Computed values

A neutral oxygen-site vacancy (V_O) in rhombohedral Sc2O3 (scandium oxide) (R-3c) (40-atom supercell, O-rich conditions) was studied in DFT (LDA) (remark: doubtful: it includes the strain energy of another functional's geometry), where its formation energy equals 7.22 eV.